First-principles data

Compound  System  Functional  Remark  Thermochemical threshold energy at 0 K [eV]
dissociative electron capture by gaseous SeO2Br to give SeOBr⁻ and atomic oxygen  -  ωB97M-V//ωB97X-D3(BJ)  not checked against measurements; a ground state's spin is unsure  0.08
dissociative ionization of gaseous CoH2Cl by electron impact to give rearranged CoHCl⁺, neutral H and 2 outgoing electrons  -  PBE0-D3(BJ)//ωB97X-D3(BJ)  not checked against measurements; a ground state's spin is unsure; a species has a lower, rearranged form  9.05
dissociative electron capture by gaseous HfH2 to give HfH⁻ and atomic hydrogen  -  B2GP-PLYP-D3(BJ)//ωB97X-D3(BJ)  not checked against measurements  2.58
formation of the CF2CI⁺/F⁻ ion pair in electron collisions with free C2F3I molecules  parent molecule: trifluoroiodoethylene  B2GP-PLYP-D3(BJ)//ωB97X-D3(BJ)  not checked against measurements  10.26
the gas-phase dissociative ionization e⁻ + Cu(OH) → Cu + OH⁺ + 2 e⁻  -  PBE0-D3(BJ)//ωB97X-D3(BJ)  not checked against measurements  15.87
the gas-phase dissociative electron attachment e⁻ + Cu(O2CH) → Cu + O2CH⁻  -  ωB97M-V//ωB97X-D3(BJ)  not checked against measurements  0.19
gas-phase dissociative electron attachment e⁻ + GeH2Et → GeH2 + C2H5⁻  -  CCSD(T)//ωB97X-D3(BJ)  not checked against measurements  2.23
e + AlCl(OH)2 → OH + AlCl(OH)+ + 2e (dissociative ionization, gas phase)  -  B2GP-PLYP-D3(BJ)//ωB97X-D3(BJ)  not checked against measurements  12.97
gas-phase electron–WSCl3 collision process yielding the WCl3⁺ fragment ion, a neutral S atom and 2 free electrons  -  ωB97M-V//ωB97X-D3(BJ)  not checked against measurements; a ground state's spin is unsure  13.07
dissociative electron capture by gaseous GeH(GeH3) to give Ge(GeH3) + H⁻  -  r²SCAN-D4//ωB97X-D3(BJ)  not checked against measurements  2.14
gas-phase dissociative electron attachment e⁻ + ZnEt(vinyl) → ZnEt + C2H3⁻  -  PBE0-D3(BJ)//ωB97X-D3(BJ)  not checked against measurements  2.74
the gas-phase dissociative ionization e⁻ + AlH(OEt) → Al(OEt)⁺ + H + 2 e⁻  -  ωB97M-V//ωB97X-D3(BJ)  not checked against measurements  10.03
gas-phase dissociative ionization e⁻ + WCl5(OMe2) → WCl4(OMe2)⁺ + Cl + 2 e⁻  -  PBE0-D3(BJ)//ωB97X-D3(BJ)  not checked against measurements  10.16
dissociative electron capture by gaseous TiClI to give TiI⁻ and atomic chlorine  -  PBE0-D3(BJ)//ωB97X-D3(BJ)  not checked against measurements  3.82
gas-phase dissociative ionization e⁻ + TaF5(PMe3) → TaF4(PMe3) + F⁺ + 2 e⁻  -  ωB97M-V//ωB97X-D3(BJ)  not checked against measurements  23.63
e + CoF(NH2) → NH2 + CoF+ + 2e (dissociative ionization, gas phase)  -  PBE0-D3(BJ)//ωB97X-D3(BJ)  not checked against measurements  12.16